With DFT-r2SCAN, we obtain for Bi_Sn in Heusler SnCo2V (on 1 of 8 sublattice sites) (remark: doubtful: it includes the strain energy of another functional's geometry) a substitutional energy of 1.6 eV.